Simulation summary

Calculations on MoNb₈V₂ in C2/m with r2SCAN+SOC yield a theoretical bandgap energy of 0.00 eV.
With PBEsol+D3, we obtain for the (100) AgAlHg₂Se₄ surface in I4̄2m (15.0 Å film) a theoretical bandgap energy of 0.64 eV.
With HSE06 hybrid DFT, we obtain for a (101) film of Sc5Pd4Al (about 10 Å thick ({510} on the underlying cubic axes), with Ni for the outermost Pd) a theoretical bandgap energy of 0.00 eV.
Calculations on a (100) film of PdAu4In (about 9 Å thick (on the ordered crystal's own axes), with Ag for the outermost Au) with HSE06 hybrid DFT yield a theoretical bandgap energy of 0.00 eV.
With HSE12, we obtain for the (101) surface of Hf2Rh2Au in P4/mbm (10.3 Å film) a theoretical bandgap energy of 0.00 eV.
With r2SCAN+D3(BJ), we obtain for a free-standing 2D crystal of S₄Te₂W₃ in Cm (2 layers) a theoretical bandgap energy of 0.46 eV.
Calculations on the (110) AuInSb surface in F4̄3m (9.4 Å film) with WC yield a theoretical bandgap energy of 0.00 eV.
Calculations on the (110) Cs₂F₆RbSc surface in Fm3̄m (9.9 Å film) with HISS+SOC yield a theoretical bandgap energy of 8.07 eV.
With HSE06 hybrid DFT, we obtain for Mg₃N₄W in C2/m a theoretical bandgap energy of 2.99 eV.
Calculations on Au₂LaNi in Cmcm with rev-vdW-DF2 yield a theoretical bandgap energy of 0.00 eV.
Calculations on the (100) Cl₄Cs₂O₂Ru surface in I4/mmm (3.6 Å film) with HISS+SOC yield a theoretical bandgap energy of 4.09 eV.
Calculations on AlCeNiSi₃ in Cmcm with r2SCAN meta-GGA yield a theoretical bandgap energy of 0.00 eV.
With B1WC, we obtain for ordered Ba₂Sr₀.₅Ca₀.₅NBi in Cmmm a theoretical bandgap energy of 0.21 eV.
Calculations on the (100) ordered NaIn₀.₅Ga₀.₅Se₂ surface in I4̄ (6.7 Å film) with HSEsol yield a theoretical bandgap energy of 2.06 eV.
Calculations on the (101) Ag₂Gd surface in I4/mmm (13.7 Å film) with HSE06 hybrid DFT yield a theoretical bandgap energy of 0.00 eV.
Calculations on Cu₄La₅Zn in P4/mmm with DFT (PBEsol) yield a theoretical bandgap energy of 0.00 eV.